C40 chromium disilicide by r2SCANh → calculated largest gap near E_F 1.262 eV, calculated energy gap between occupied and unoccupied states 1.262 eV; vs experiment: band gap = 0.35 eV (C40 hexagonal, indirect)
zinc-blende titanium carbide, neutral H interstitial defect (H_i), periodic cell with 32 atoms by DFT (LDA) → calculated largest gap near E_F 0.260 eV, calculated energy gap between occupied and unoccupied states 0.000 eV